{"formula": "Ba8Bi5Te", "sg": "I-4", "xc": "r2SCAN+rVV10", "number of electrons in occupied 5s states per Te atom": 1.9, "barycentre of the filled part of the Te 5s band referenced to the Fermi energy [eV]": -10.49, "number of electrons in occupied 5p states per Te atom": 5.4, "barycentre of the filled part of the Te 5p band referenced to the Fermi energy [eV]": -2.28}
{"formula": "lanthanum nickel carbide LaNiC2", "sg": "Amm2, no. 38", "xc": "r²SCAN", "number of electrons in occupied 2p states per C atom": 3.2, "barycentre of the filled part of the C 2p band referenced to the Fermi energy [eV]": -5.20}
{"formula": "Tl9GdSe6", "sg": "I4/m", "xc": "r2SCAN+rVV10", "number of electrons in occupied 6s states per Tl atom": 1.7, "thallium 6s band centre (filled states only, valence band top at zero) [eV]": -5.15, "number of electrons in occupied 6p states per Tl atom": 1.1, "number of electrons in occupied 5d states per Gd atom": 1.8, "number of electrons in occupied 4f states per Gd atom": 7.1, "gadolinium 4f band centre (filled states only, valence band top at zero) [eV]": -5.34}
{"formula": "Na2H2P2O6·6H2O", "sg": "C2/c, no. 15", "xc": "r2SCAN+rVV10", "number of electrons in occupied 1s states per H atom": 0.4, "hydrogen 1s band centre (filled states only, valence band top at zero) [eV]": -6.77, "number of electrons in occupied 3p states per P atom": 1.5, "phosphorus 3p band centre (filled states only, valence band top at zero) [eV]": -5.15, "number of electrons in occupied 2p states per O atom": 5.0, "oxygen 2p band centre (filled states only, valence band top at zero) [eV]": -3.25}
{"formula": "Y-Sc-Au compound YScAu", "sg": "P-62m, no. 189", "xc": "r²SCAN", "number of electrons in occupied 4d states per Y atom": 2.1, "barycentre of the filled part of the Y 4d band referenced to the Fermi energy [eV]": -1.80, "number of electrons in occupied 3d states per Sc atom": 1.9, "barycentre of the filled part of the Sc 3d band referenced to the Fermi energy [eV]": -1.61, "number of electrons in occupied 5d states per Au atom": 9.5, "barycentre of the filled part of the Au 5d band referenced to the Fermi energy [eV]": -5.25}
{"formula": "Lu5Ge3O", "sg": "I4/mcm, no. 140", "xc": "r²SCAN", "number of electrons in occupied 5d states per Lu atom": 2.0, "barycentre of the filled part of the Lu 5d band referenced to the Fermi energy [eV]": -3.18, "number of electrons in occupied 4f states per Lu atom": 14, "barycentre of the filled part of the Lu 4f band referenced to the Fermi energy [eV]": -5.33, "number of electrons in occupied 4s states per Ge atom": 1.3, "barycentre of the filled part of the Ge 4s band referenced to the Fermi energy [eV]": -8.88}
{"formula": "TlBr3", "sg": "C2/m", "xc": "r2SCAN+rVV10", "number of electrons in occupied 6s states per Tl atom": 1.1, "thallium 6s band centre (filled states only, valence band top at zero) [eV]": -5.44, "number of electrons in occupied 6p states per Tl atom": 1.4, "number of electrons in occupied 4p states per Br atom": 5.2, "bromine 4p band centre (filled states only, valence band top at zero) [eV]": -1.21}
{"formula": "Ca-Pd-Ga compound Ca8PdGa2", "sg": "C2/m, no. 12", "xc": "r²SCAN", "number of electrons in occupied 4d states per Pd atom": 9.7, "barycentre of the filled part of the Pd 4d band referenced to the Fermi energy [eV]": -2.77, "number of electrons in occupied 4s states per Ga atom": 1.7, "barycentre of the filled part of the Ga 4s band referenced to the Fermi energy [eV]": -5.69, "number of electrons in occupied 4p states per Ga atom": 3.8, "barycentre of the filled part of the Ga 4p band referenced to the Fermi energy [eV]": -1.07}
{"formula": "Ti-Ag-Au compound Ti2AgAu", "sg": "Pmma, no. 51", "xc": "r²SCAN", "number of electrons in occupied 3d states per Ti atom": 2.9, "barycentre of the filled part of the Ti 3d band referenced to the Fermi energy [eV]": -1.41, "number of electrons in occupied 4d states per Ag atom": 9.7, "barycentre of the filled part of the Ag 4d band referenced to the Fermi energy [eV]": -5.34, "number of electrons in occupied 5d states per Au atom": 9.6, "barycentre of the filled part of the Au 5d band referenced to the Fermi energy [eV]": -5.22}
{"formula": "Ca-Rh-Ir-Sn compound Ca2RhIr3Sn4", "sg": "P-4m2, no. 115", "xc": "r²SCAN", "number of electrons in occupied 4d states per Rh atom": 8.6, "barycentre of the filled part of the Rh 4d band referenced to the Fermi energy [eV]": -2.42, "number of electrons in occupied 5d states per Ir atom": 8.3, "barycentre of the filled part of the Ir 5d band referenced to the Fermi energy [eV]": -2.60, "number of electrons in occupied 5s states per Sn atom": 1.4, "barycentre of the filled part of the Sn 5s band referenced to the Fermi energy [eV]": -8.07}
{"formula": "barium iron cadmium hydride BaFeCd2H8", "sg": "P-3m1, no. 164", "xc": "r²SCAN", "number of electrons in occupied 1s states per H atom": 1.4, "hydrogen 1s band centre (filled states only, valence band top at zero) [eV]": -3.48}
{"formula": "C19H15BINO2", "sg": "P-1, no. 2", "xc": "r2SCAN+rVV10", "number of electrons in occupied 2p states per O atom": 4.9, "oxygen 2p band centre (filled states only, valence band top at zero) [eV]": -4.30, "number of electrons in occupied 2p states per N atom": 3.6, "nitrogen 2p band centre (filled states only, valence band top at zero) [eV]": -4.02, "number of electrons in occupied 5p states per I atom": 4.9, "iodine 5p band centre (filled states only, valence band top at zero) [eV]": -1.86}
{"formula": "PdAsSe4", "sg": "P2/m, no. 10", "xc": "r2SCAN+rVV10", "number of electrons in occupied 4d states per Pd atom": 8.7, "barycentre of the filled part of the Pd 4d band referenced to the Fermi energy [eV]": -4.20, "number of electrons in occupied 4s states per As atom": 1.7, "barycentre of the filled part of the As 4s band referenced to the Fermi energy [eV]": -11.33, "number of electrons in occupied 4p states per As atom": 2.8, "number of electrons in occupied 4p states per Se atom": 4.3}
{"formula": "C17H11IN6", "sg": "Cc, no. 9", "xc": "r2SCAN+rVV10", "number of electrons in occupied 5p states per I atom": 5.8, "iodine 5p band centre (filled states only, valence band top at zero) [eV]": -0.20}
{"formula": "Sr-Ir-In compound Sr2Ir2In", "sg": "Immm, no. 71", "xc": "r²SCAN", "number of electrons in occupied 5d states per Ir atom": 8.4, "barycentre of the filled part of the Ir 5d band referenced to the Fermi energy [eV]": -2.09, "number of electrons in occupied 5s states per In atom": 1.4, "barycentre of the filled part of the In 5s band referenced to the Fermi energy [eV]": -5.85, "number of electrons in occupied 5p states per In atom": 2.3, "barycentre of the filled part of the In 5p band referenced to the Fermi energy [eV]": -2.56}
{"formula": "iron nickel arsenide FeNi12As3", "sg": "P4/mmm, no. 123", "xc": "r²SCAN", "number of electrons in occupied 3d states per Fe atom": 6.5, "barycentre of the filled part of the Fe 3d band referenced to the Fermi energy [eV]": -3.94, "number of electrons in occupied 3d states per Ni atom": 8.8, "barycentre of the filled part of the Ni 3d band referenced to the Fermi energy [eV]": -2.26, "number of electrons in occupied 4s states per As atom": 1.7, "barycentre of the filled part of the As 4s band referenced to the Fermi energy [eV]": -12.70}
{"formula": "vanadium gallium phosphide V12Ga3P", "sg": "Pmmm, no. 47", "xc": "r²SCAN", "number of electrons in occupied 3d states per V atom": 4.0, "barycentre of the filled part of the V 3d band referenced to the Fermi energy [eV]": -1.54, "number of electrons in occupied 4s states per Ga atom": 1.2, "barycentre of the filled part of the Ga 4s band referenced to the Fermi energy [eV]": -7.35, "number of electrons in occupied 4p states per Ga atom": 2.8, "barycentre of the filled part of the Ga 4p band referenced to the Fermi energy [eV]": -2.83}
{"formula": "MgIn2GeN4", "sg": "I-42m, no. 121", "xc": "r²SCAN", "number of electrons in occupied 5s states per In atom": 0.8, "indium 5s band centre (filled states only, valence band top at zero) [eV]": -5.84, "number of electrons in occupied 5p states per In atom": 1.0, "indium 5p band centre (filled states only, valence band top at zero) [eV]": -2.84, "number of electrons in occupied 4s states per Ge atom": 1.0, "germanium 4s band centre (filled states only, valence band top at zero) [eV]": -9.86}
{"formula": "La2Rh3CuAl4", "sg": "P-4m2", "xc": "r²SCAN", "number of electrons in occupied 5d states per La atom": 2.1, "barycentre of the filled part of the La 5d band referenced to the Fermi energy [eV]": -2.57, "number of electrons in occupied 4f states per La atom": 0.2, "barycentre of the filled part of the La 4f band referenced to the Fermi energy [eV]": -1.89, "number of electrons in occupied 4d states per Rh atom": 8.5, "barycentre of the filled part of the Rh 4d band referenced to the Fermi energy [eV]": -2.64}
{"formula": "Ni5PdTe8", "sg": "F-43m", "xc": "r²SCAN", "number of electrons in occupied 5p states per Te atom": 4.2, "barycentre of the filled part of the Te 5p band referenced to the Fermi energy [eV]": -3.84}
{"formula": "Hf-Ti-Ni-Al compound HfTiNi4Al2", "sg": "P-6m2, no. 187", "xc": "r²SCAN", "number of electrons in occupied 3p states per Al atom": 2.6, "barycentre of the filled part of the Al 3p band referenced to the Fermi energy [eV]": -3.12}
{"formula": "Np2I8Br", "sg": "P1", "xc": "r2SCAN+rVV10", "number of electrons in occupied 6d states per Np atom": 2.3, "number of electrons in occupied 5f states per Np atom": 4.0, "neptunium 5f band centre (filled states only, valence band top at zero) [eV]": -1.23, "number of electrons in occupied 5p states per I atom": 5.1, "iodine 5p band centre (filled states only, valence band top at zero) [eV]": -1.81, "number of electrons in occupied 4p states per Br atom": 5.3}
{"formula": "Hf2RhPt", "sg": "Pmc21", "xc": "r²SCAN", "number of electrons in occupied 5d states per Hf atom": 2.9, "barycentre of the filled part of the Hf 5d band referenced to the Fermi energy [eV]": -2.89, "number of electrons in occupied 4d states per Rh atom": 8.3, "barycentre of the filled part of the Rh 4d band referenced to the Fermi energy [eV]": -3.05, "number of electrons in occupied 5d states per Pt atom": 8.8, "barycentre of the filled part of the Pt 5d band referenced to the Fermi energy [eV]": -4.31}
{"formula": "C16H14Br2N2", "sg": "P21/c, no. 14", "xc": "r2SCAN+rVV10", "number of electrons in occupied 4p states per Br atom": 5.0, "bromine 4p band centre (filled states only, valence band top at zero) [eV]": -2.42}
{"formula": "Y2MgIn", "sg": "Fm-3m", "xc": "r²SCAN", "number of electrons in occupied 4d states per Y atom": 2.3, "barycentre of the filled part of the Y 4d band referenced to the Fermi energy [eV]": -1.51, "number of electrons in occupied 5s states per In atom": 1.2, "barycentre of the filled part of the In 5s band referenced to the Fermi energy [eV]": -5.88, "number of electrons in occupied 5p states per In atom": 2.8, "barycentre of the filled part of the In 5p band referenced to the Fermi energy [eV]": -1.96}
{"formula": "Y2TiNbSi2", "sg": "P-4m2", "xc": "r²SCAN", "number of electrons in occupied 3p states per Si atom": 3.2, "barycentre of the filled part of the Si 3p band referenced to the Fermi energy [eV]": -2.33}
{"formula": "Ba-Ag-Zn-Ga compound Ba2Ag3ZnGa4", "sg": "P-4m2, no. 115", "xc": "r²SCAN", "number of electrons in occupied 4s states per Ga atom": 1.5, "barycentre of the filled part of the Ga 4s band referenced to the Fermi energy [eV]": -5.96, "number of electrons in occupied 4p states per Ga atom": 2.6, "barycentre of the filled part of the Ga 4p band referenced to the Fermi energy [eV]": -2.16}
{"formula": "C15H12ClNO5", "sg": "P-1, no. 2", "xc": "r2SCAN+rVV10", "number of electrons in occupied 2p states per C atom": 2.7, "carbon 2p band centre (filled states only, valence band top at zero) [eV]": -4.21, "number of electrons in occupied 1s states per H atom": 0.7, "hydrogen 1s band centre (filled states only, valence band top at zero) [eV]": -4.98, "number of electrons in occupied 2p states per O atom": 4.5, "oxygen 2p band centre (filled states only, valence band top at zero) [eV]": -3.20}
{"formula": "sodium lithium yttrium sulfide NaLiY2S4", "sg": "Imma, no. 74", "xc": "r²SCAN", "number of electrons in occupied 4d states per Y atom": 1.8, "number of electrons in occupied 3p states per S atom": 4.9, "sulfur 3p band centre (filled states only, valence band top at zero) [eV]": -1.56}
{"formula": "C6H6CuN5", "sg": "Pmmn, no. 59", "xc": "r2SCAN+rVV10", "number of electrons in occupied 3d states per Cu atom": 9.6, "copper 3d band centre (filled states only, valence band top at zero) [eV]": -0.73, "number of electrons in occupied 2p states per C atom": 2.4, "carbon 2p band centre (filled states only, valence band top at zero) [eV]": -6.18, "number of electrons in occupied 2p states per N atom": 3.6, "nitrogen 2p band centre (filled states only, valence band top at zero) [eV]": -4.98}
{"formula": "silver cobalt ruthenium fluoride AgCoRuF6", "sg": "P-31c, no. 163", "xc": "r2SCAN+U", "number of electrons in occupied 4d states per Ag atom": 9.9, "silver 4d band centre (filled states only, valence band top at zero) [eV]": -1.60, "number of electrons in occupied 3d states per Co atom": 7.1, "cobalt 3d band centre (filled states only, valence band top at zero) [eV]": -3.67, "number of electrons in occupied 4d states per Ru atom": 6.0, "ruthenium 4d band centre (filled states only, valence band top at zero) [eV]": -2.31}
{"formula": "C13H6F5NO2", "sg": "P-1, no. 2", "xc": "r2SCAN+rVV10", "number of electrons in occupied 2p states per N atom": 3.7, "nitrogen 2p band centre (filled states only, valence band top at zero) [eV]": -6.42, "number of electrons in occupied 2p states per F atom": 5.2, "fluorine 2p band centre (filled states only, valence band top at zero) [eV]": -6.41}